Simulation summary

Ni2CoSe4 (C2/m)
functional: HSE06
calculated band gap: 0.00 eV

CsAgP2O6 (P21/c)
functional: HSE06
calculated band gap: 4.77 eV

Ga2Pt2NbTa (Pm, No. 6)
functional: HSE06
calculated band gap: 1.26 eV

C14H20N2O2S (P-1)
functional: r2SCAN+rVV10
calculated band gap: 3.88 eV

Pt2Pd13 (P-1, No. 2)
functional: HSE06
calculated band gap: 0.00 eV

Cr5SrSe8 (Cm, No. 8)
functional: HSE06
calculated band gap: 0.00 eV

GaCu2SmSr2O7 (Ima2, No. 46)
functional: HSE06
remark: 4f levels left out
calculated band gap: 2.73 eV

lutetium thiophosphate (LuPS4) (P21/c, No. 14)
functional: HSE06
calculated band gap: 3.13 eV